First-principles data

crystal, case, functional, remark, vertical level above valence band of 4H-SiC (charge +1 to 0) [eV], relaxation energy after the vertical transition (charge +1 to 0) [eV], vertical level above valence band of 4H-SiC (charge 0 to +1) [eV], relaxation energy after the vertical transition (charge 0 to +1) [eV], mass-weighted displacement ΔQ between the charge states (+1/0) [amu^½ Å]
carbon vacancy near the interface of SiO2 with the two polar faces of 4H-SiC in model 3, "in 4H-SiC, 3.8 Å from Si-face SiO2/4H-SiC(0001) interface 1, site coordinated by 4 Si", DFT-HSE06, one site in one model; this method missed its lab check, 2.07, 0.65, 0.70, 0.72, 2.3